We ran PBEsol on germanium disulfide (space group I-42d, no. 122) (remark: without LO-TO splitting) and found that its highest optical phonon frequency at Γ is 396 cm-1.